compound; case; theory; remark; Arrhenius activation energy of the reaction from the adsorbed state at 400 °C [eV]; log10 of the surface reaction rate constant relative to the adsorbed state, k in s⁻¹, T = 400 °C; common logarithm of the rate coefficient for the reverse process (per second) at 400 °C; log10 of the reaction probability at 400 °C
OH-terminated amorphous SiO2 (4.1 OH nm⁻²); "reaction [C4H10O2Si]H* + MoO2Cl2 → [C4H10O2Si]MoO2Cl* + HCl at a full inhibitor layer of butyltrihydroxysilane (bound by Si(nBu)(OH)3 + H* → SiC4H11O2* + H2O; 2.8 per nm²), 1.45 nm² periodic slab, gas held at 10 Pa"; transition-state theory on HSE06-D3(BJ)//r²SCAN+rVV10; "not checked against measurements; one patch of a glass that a learned potential made; the slab has a lower form; with estimated vibrations"; 0.78; 7.4; 11.5; -3.4